{"compound": "Bi2InTaO7", "space_group": "Imma", "method": "HSE06", "calculated energy band gap [eV]": 3.24, "expt.": "Bi2InTaO7 (Fd-3m): band gap 2.81 eV"}